compound, theory, remark, 0 K thermochemical threshold energy [eV]
WF₄⁺ formation from gas-phase WHF₄ (e⁻ + WHF₄ → WF₄⁺ + H + 2e⁻), ωB97M-V//ωB97X-D3(BJ), not checked against measurements, 11.34